Crystal  Space group  Method  Enthalpy of mixing ΔH_mix from the Cm end members Cd2SSe and Zn2SSe [meV/atom]
ZnCdSSe  Cm  vdW-DF2  8.860